First-principles data

untwisted double-layer WSe2 with staggered AbA BcB stacking order, with +1% biaxial strain applied, stacking notation starts at the bottom, capitals mark anions | optB86b-vdW (remark: not checked against measurements) | vacuum-aligned VBM (upper-side vacuum): -5.160 eV | conduction band minimum relative to the top vacuum level: -3.856 eV
5-layer stack of BN in Ab Bc Ca Ab Ca stacking, anion positions in capital letters, lowest atomic plane first | rev-vdW-DF2 with spin-orbit coupling (remark: not checked against measurements) | K-point valence band edge referenced to the upper vacuum level: -5.755 eV | layer 1 character of the valence-band maximum (bottom layer = 1): 100 % | layer 2 character of the valence-band maximum (bottom layer = 1): 0.00 % | layer 3 character of the valence-band maximum (bottom layer = 1): 0.00 % | layer 4 character of the valence-band maximum (bottom layer = 1): 0.00 % | layer 5 character of the valence-band maximum (bottom layer = 1): 0.00 %
AbA BaB AcA CaC stacking configuration of 4-layer MoS2, anion positions in capital letters, lowest atomic plane first | optB86b-vdW (remark: not checked against measurements) | vacuum-aligned VBM (upper-side vacuum): -5.558 eV | conduction band minimum relative to the top vacuum level: -4.549 eV
stack of α-In2Se3 (fourfold side down), α-In2Se3 (fourfold side up) and α-In2Se3 (fourfold side down) (bottom to top) in AbBcA CbAaC BcCaB stacking, anion positions in capital letters, lowest atomic plane first | LDA (remark: not checked against measurements) | vacuum-aligned VBM (upper-side vacuum): -6.405 eV | conduction band minimum relative to the top vacuum level: -6.066 eV